r²SCAN run on Ta2Nb7 in C2/m finished: compression modulus = 181 GPa
r²SCAN run on C15b LaMgNi4 finished: compression modulus = 118 GPa
r2SCAN+rVV10 run on C7H10FN3O3S in No. 2 finished: compression modulus = 15 GPa
r²SCAN run on Co5Ir in No. 12 finished: compression modulus = 216 GPa
r²SCAN run on Ni3AuP8 in No. 148 finished: compression modulus = 147 GPa
r²SCAN run on YPtGe2 in No. 71 finished: compression modulus = 123 GPa
r²SCAN run on TiTaSn4 in I4/mcm finished: compression modulus = 97 GPa
r²SCAN run on Sc4Co3Ru in P4/mmm finished: compression modulus = 106 GPa